First-principles data

Sr$_2$Rh$_4$ZnGe$_3$ [No. 115]; DFT-r2SCAN; ρλ product along the least favorable axis 28.6 ×10⁻¹⁶ Ω m²
La$_3$YGe$_2$ [No. 71]; DFT-r2SCAN; ρλ product along the least favorable axis 119 ×10⁻¹⁶ Ω m²